First-principles data

| compound | space group | method | volume [Å³ per atom] |
|---|---|---|---|
| Hg2SSe | P63mc | PET-MAD-S 1.6 (machine-learned potential) | 27.9 |
| Pb3SiGe2Cl18 | R32, #155 | MACE-MPA-0+D3(BJ) (machine-learned potential) | 31.4 |